First-principles data

Crystal; Symmetry; Functional; Computed band-gap energy [eV]; observed
LiGaS2; R3m; PBE+D3; 0.7; LiGaS2 (Pna21): band gap 4.15 eV